- Hf₃PtS₈ (P3̄m1): HSE06+D3 cell length a 3.589 Å, lattice constant c 23.32 Å, D_calc 6.301 g/cc, ⟨d_NN⟩ 2.491 Å
- SiTe (C2), uniaxial strain ∥ [100]: +1%: HSE06+D3 cell length a 8.828 Å, unit cell dimension b 4.065 Å, lattice constant c 7.368 Å, D_calc 4.154 g/cc, ⟨d_NN⟩ 2.453 Å, d_min(Te–first shell) 2.524 Å
- Ca3Au2AgIn3 (P-62m): r²SCAN cell length a 7.981 Å, lattice constant c 3.881 Å, D_calc 7.497 g/cc, ⟨d_NN⟩ 2.971 Å
- CdAg3 (Pm-3m): r²SCAN cell length a 4.160 Å, D_calc 10.05 g/cc, ⟨d_NN⟩ 2.942 Å, minimum pair distance r_min around Ag sites 2.942 Å